## Ca2ZrS2Se2 [I4/mmm, tetragonal], under 1 GPa
r²SCAN results
unit-cell edge length a: 4.882 Å
c-axis lattice parameter: 15.02 Å
density: 3.650 g/cm³
mean distance to the closest neighbouring atom: 2.609 Å
shortest center-to-vertex distance in the Ca coordination polyhedron: 2.816 Å
distance from calcium to the furthest atom in its first coordination sphere: 3.506 Å

## Ga5AlN2Sb4 [P3m1, trigonal]
PET-MAD-S 1.6 (machine-learned potential) results
atomic volume: 22.8 A^3/atom